Calculated properties

DFT (PBEsol) predicts that tetragonal VCrFe [P4/nmm, tetragonal] has a mean atomic volume of 11.5 Å^3/atom.